Calculations on Si (Fd-3m) with V on 3.12% of the Si sites (1.5×10²¹ cm⁻³) (periodic array of neutral dopants, at the undoped r2SCAN lattice, no spin-orbit coupling) with LAK on r2SCAN geometries (remark: not checked against measurements; its carriers are neither clearly free nor bound; the valence band edge is ill-defined) yield an average energy of the majority-spin V d-derived valence-band level, referenced to the valence band maximum of -0.65 eV, a bottom of the majority-spin V d level in the valence band (above the valence band edge) of -1.68 eV, a top of the V d level in the VB, majority spin, relative to the VBM of -0.27 eV, a percentage filling of the majority-spin V-d level within the valence band of 100 % and a share on V of the majority-spin V d level in the valence band of 58 %.